compound	case	functional	remark	result
a-Si₃N₄ with 4.3 NH₂/nm² and 4.3 NH/nm²	O atom (in C9H10O2Ru; bonded to C) of reacted RuCpEt(CO)2 (inserted into a surface Si-N bond), coverage 0.86 per nm²	PBEsol ΔSCF on r2SCAN+rVV10 geometries	its lab check passed, but had no case like this; one small patch, and a learned potential made the glass; the surface is metastable, as it has a lower form; other products may be lower	O 1s XPS peak position on a binding-energy scale zeroed at the adsorbate-free surface's vacuum level and calibrated with one measured line 536.31 eV
fluorinated (110) surface of rutile TiO₂ with 5.2 terminal and 5.2 bridging F atoms per nm²	surface O atom (bonded to 3 Ti; 3.1 Å below the surface's top heavy atom; one of 6 alike)	r2SCAN ΔSCF on r2SCAN+rVV10 geometries	its lab check passed, but had no case like this; one of several forms of this termination; the surface is metastable, as it has a lower form	EB(O 1s) (E_vac = 0, calibrated to one experimental line) 537.84 eV; O 1s relative binding energy (substrate line set to zero) 0.76 eV; initial-state contribution to the O 1s core-level shift relative to the substrate peak 0.56 eV; O 1s XPS shift due to final-state effects, measured from the substrate's own peak 0.20 eV
amorphous HfO2 between Ti3AlC(001) electrodes	O atom (bonded to 3 Hf at 2.06 to 2.07 Å; 2.4 Å from the defect's centre; 3.9 Å into the amorphous HfO2 from the electrode's outer plane) at an O vacancy (1.8 Å into the amorphous HfO2 from the electrode's outer plane) in a stack	r2SCAN ΔSCF	atoms' shifts narrowly missed their lab check; one small model of the interface; the stack's own moments are left out; the oxide's binding energies are probably too high	Fermi-level-referenced O 1s binding energy (calibrated with one measured line) 530.88 eV
Ru(0001) with one hcp-bound O atom per four top-layer Ru atoms (2×2 periodicity)	O atom (bonded to C; one of 3 alike) of intact adsorbed W(CO)6, coverage 0.99 per nm²	PBEsol ΔSCF on r2SCAN+rVV10 geometries	its lab check passed, but had no case like this; at best metastable, as a reacted form is lower	O 1s XPS peak position on a Fermi-referenced binding-energy scale calibrated with one measured line 532.88 eV